1. Ru(0001) with a quarter monolayer of atomic oxygen adsorbed at hcp hollows in a (2×2) arrangement, O atom (bonded to 3 Ru of the surface; one of 2 alike) of reacted RuO4 (split into O2Ru (on Ru) and 2 × O (on Ru)), coverage 0.99 × 10¹⁴ cm⁻²: RPBE ΔSCF on r2SCAN+rVV10 geometries (remark: not checked against measurements; other products may be lower) O 1s CLS vs. Ru-bonded O in gas-phase RuO4 (WF of the adsorbate-free surface added) -4.04 eV
2. non-crystalline In–Ga–Zn oxide with [In]:[Ga]:[Zn] = 2:3:1, O atom (neighbours Ga at 1.87 Å (which has 5 O), Ga at 1.87 Å (4 O), In at 2.14 Å (6 O); 2.33 Å from the defect) at interstitial H (charge -1; as H on metal; nearest metals In at 1.8 Å, Ga at 1.8 Å, Zn at 2.8 Å, Ga at 3.0 Å and In at 3.1 Å): HSE06 ΔSCF on r2SCAN geometries (remark: not checked against measurements; a learned potential made the glass; usually not the lowest form at this charge; without the cell's charged background, about 0.2 eV higher per unit of positive charge) ΔE_B(O 1s) with respect to the pristine-film O average -0.56 eV
3. non-crystalline In–Ga–Zn oxide with [In]:[Ga]:[Zn] = 5:1:6, O atom (of a hydroxyl; neighbours Zn at 2.03 Å (which has 4 O), In at 2.29 Å (5 O); H at 0.988 Å; 0.99 Å from the defect) at interstitial H (charge -1; as a hydroxyl; nearest metals In at 2.6 Å, Zn at 2.6 Å, In at 2.7 Å, Zn at 2.7 Å and In at 2.8 Å): r2SCAN ΔSCF (remark: a learned potential made the glass; the structure isn't a minimum in HSE06; it may ionize in a larger cell; metals trap two of the electrons, and in HSE06 such forms are almost never as stable as charge +1; without the cell's charged background, about 0.2 eV higher per unit of positive charge) ΔE_B(O 1s) with respect to the pristine-film O average 0.50 eV
4. InGaZnO4 (space group P2/m), N on O's site next to a vacancy of In, Ga and Zn ordered in rows, charge +2, on the In site with 6 O at 2.15 to 2.21 Å and the O site with 1 Ga at 1.94 Å and 3 In at 2.21 to 2.23 Å, atom: O with 1 N at 1.27 Å and 2 In at 2.38 to 2.45 Å, 1.3 Å from the defect: r2SCAN ΔSCF (remark: such values missed their lab check; less sure, as charge may have moved towards the hole) ΔE_B(O 1s) relative to the same site in the perfect lattice 3.48 eV, O 1s core-level shift with respect to the site-averaged pristine bulk value 3.25 eV, ΔE_B(O 1s) due to final-state effects (vs. the same site in the pristine host) 0.00 eV